DFT results

r²SCAN run on InGaAl2N4 (I-42m), -1.2% biaxial strain in the (001) plane finished: total energy per atom referenced to zero strain = 2.796 meV per atom, avg. in-plane stress (+ = tension) = -3.075 GPa
MN15-L run on hexagonal ruthenium monoboride (RuB) (P6_3/mmc, #194) finished: calculated band-gap energy = 0.00 eV
HSE06 run on AgBO2 (I-42d) (remark: doubtful: it includes the strain energy of another functional's geometry) finished: formation energy per atom = -1.50 eV/atom
r²SCAN+rVV10 run on monoclinic Pb2SrO2I2 (C2/m, #12) finished: orientationally averaged effective hole mass (harmonic average) = 1.931 m₀
AM05 run on NiAs-type BaO (P63/mmc), -2% biaxial strain in the (10-10) plane finished: volume per atom = 19.8 Å³/atom
PBEsol+DMFT run on trigonal nickel diselenide (NiSe2) (P-3m1, #164), (0001)-plane biaxial strain: -1.2% finished: maximum dynamically screened moment of a d shell in the paramagnetic state = 0.082 Bohr magnetons, largest unscreened (instantaneous) d-shell local moment = 1.084 Bohr magnetons, m*/m_band = 1.137
r²SCAN run on tetragonal GaAlAg2S4 (I-4, #82) finished: conduction-band effective mass = 0.22 m₀
rVV10 run on Co2CrS4 (P-42m) finished: incompressibility = 37 GPa